Relaxed structures from a DFT study of N on O's site next to Y on La's site in La2O3 (P-3m1); on the O site with 6 La at 2.73 Å

They can include metastable forms, forms that only their symmetry keeps from distorting, and reference structures, such as a clean host or a free molecule. Many lattices were held, and may come from another functional. Learned potentials proposed many of the starting structures, and made any amorphous part.

A supercell with the defect (47 La, 1 N, 71 O and 1 Y atoms, charge -1), relaxed in r2SCAN:
120
Lattice="0 13.6321 0 11.8057 -6.816 0 0 -6.816 -12.254" pbc="T T T"
O 5.903 3.405 -12.253
O 3.917 -6.811 -12.231
O 7.876 -6.815 -12.247
O 1.967 -3.416 -12.227
O 9.824 -3.428 -12.249
O 3.933 -0.003 -12.244
O 7.846 -0.005 -12.247
La 0.042 -4.592 -10.789
La 3.919 -4.559 -10.763
La 7.878 -4.547 -10.751
La 9.869 -1.112 -10.762
La 3.931 2.282 -10.75
La 1.944 5.74 -10.785
La 5.896 -7.953 -10.746
La 9.847 -7.959 -10.749
La 11.799 -4.536 -10.749
La 1.969 -1.146 -10.749
La 5.903 -1.13 -10.746
La 7.871 2.265 -10.747
O 7.872 -9.094 -10.09
O 5.907 -5.68 -10.087
O 9.842 -5.684 -10.08
O 0.002 -2.26 -10.082
O 3.941 -2.28 -10.083
O 7.866 -2.275 -10.094
O 11.804 -2.285 -10.068
O 1.96 1.138 -10.092
O 5.899 1.14 -10.08
O 9.824 1.152 -10.071
O 3.943 4.539 -10.082
O 2 -5.661 -10.004
O 5.904 -7.95 -8.297
O 9.835 -7.955 -8.298
O 0.002 -4.549 -8.267
O 3.958 -4.544 -8.27
O 7.876 -4.544 -8.302
O 11.803 -4.543 -8.293
O 1.978 -1.14 -8.299
O 5.904 -1.13 -8.293
O 9.838 -1.122 -8.288
O 3.927 2.27 -8.299
O 7.861 2.274 -8.291
O 1.962 5.683 -8.256
La 0.002 -2.276 -7.651
La 5.916 -5.681 -7.638
La 9.842 -5.685 -7.634
La 3.942 -2.281 -7.642
La 7.876 -2.273 -7.648
La 11.804 -2.267 -7.644
La 1.96 1.131 -7.649
La 5.894 1.143 -7.632
La 9.84 1.151 -7.642
La 3.929 4.544 -7.649
La 7.87 4.544 -7.638
La 1.974 7.96 -7.614
O 0.007 0.006 -6.155
O 7.88 -6.819 -6.131
O 1.986 -3.405 -6.125
O 5.921 -3.403 -6.12
O 9.823 -3.399 -6.131
O 3.927 0.011 -6.114
O 7.843 0.008 -6.102
O 11.793 -0.001 -6.097
O 1.966 3.381 -6.107
O 5.903 3.406 -6.128
O 9.826 3.42 -6.125
O 3.952 6.794 -6.097
La 9.832 -7.957 -4.619
La 3.947 -4.547 -4.614
La 7.885 -4.543 -4.603
La 1.98 -1.136 -4.634
La 5.912 -1.134 -4.61
La 9.841 -1.124 -4.619
La 3.892 2.248 -4.595
La 0.016 2.275 -4.628
La 7.848 2.27 -4.611
La 11.802 2.281 -4.607
La 1.967 5.68 -4.613
La 5.884 5.669 -4.612
O 9.862 -5.679 -3.969
O 3.947 -2.279 -3.962
O 11.803 -2.267 -3.962
O 9.827 1.152 -3.959
O 7.858 4.541 -3.959
O 5.914 7.943 -3.957
O 1.972 7.954 -3.964
O 0.012 11.376 -3.971
O 7.875 -2.269 -3.948
O 1.94 1.113 -3.942
O 5.872 1.144 -3.937
O 3.924 4.514 -3.939
O 7.879 -4.544 -2.167
O 2.01 -1.07 -2.201
O 5.904 -1.133 -2.159
O 9.845 -1.126 -2.177
O 0.086 2.271 -2.197
O 7.846 2.268 -2.166
O 1.968 5.681 -2.168
O 5.885 5.666 -2.167
O 9.82 5.669 -2.189
O 0.002 9.092 -2.175
O 3.943 9.088 -2.175
O 3.818 2.205 -2.127
Y 1.892 1.085 -1.595
La 9.916 -5.689 -1.504
La 3.928 -2.261 -1.513
La 7.884 -2.275 -1.506
La 5.853 1.139 -1.502
La 9.835 1.151 -1.512
La 0.005 4.531 -1.513
La 3.911 4.501 -1.502
La 7.865 4.543 -1.51
La 5.917 7.944 -1.511
La 1.966 7.963 -1.509
La 0.03 11.429 -1.504
O 9.855 -3.389 -0.038
N 0.089 0.05 -0.036
O 5.871 3.389 -0.031
O -0.001 6.819 -0.003
O 1.984 10.226 -0.034
